With hybrid DFT (HSE06), we obtain for an O vacancy with one H 2.1 Å away (charge 0; as H on metal; the missing O was bonded to 2 In and 1 Zn; the metals nearest to the vacant site are In at 2.1 Å, In at 2.1 Å, Zn at 2.4 Å, Zn at 3.6 Å and Zn at 3.6 Å) in amorphous InGaZnO4 of low density (5.53 g/cm³) (remark: not checked against measurements; a learned potential made the glass; the structure isn't a minimum in HSE06; it may ionize in a larger cell) an energy relative to the mean of the two neighbouring charge states (positive if this form is never stable) of 1.26 eV.
Calculations on an O vacancy holding one H (charge 0; as H on metal; the missing O was bonded to 1 Ga and 2 Zn; nearest metals Zn at 1.6 Å, Ga at 1.9 Å, Zn at 1.9 Å, Zn at 3.1 Å and Zn at 3.5 Å) in amorphous Ga-Zn oxide (Ga:Zn = 1:5) with hybrid DFT (HSE06) (remark: not checked against measurements; a learned potential made the glass; it may ionize in a larger cell) yield an energy relative to the mean of the two neighbouring charge states (positive if this form is never stable) of 0.56 eV.
With hybrid DFT (HSE06), we obtain for interstitial H (charge 0; as H on metal; nearest metals Zn at 1.7 Å, Zn at 2.0 Å, Zn at 2.2 Å, Zn at 2.7 Å and Zn at 2.8 Å) in amorphous InZnO_x (In/Zn = 1/3) (remark: not checked against measurements; a learned potential made the glass; the structure isn't a minimum in HSE06) an energy relative to the mean of the two neighbouring charge states (positive if this form is never stable, counting only the hydride at -1) of 1.92 eV.